Task: estimate the HSE06 result for AgHgSI (space group Pmma) (+1.6% biaxial strain in the (001) plane).
Answer: conduction-band effective mass 0.26 m_e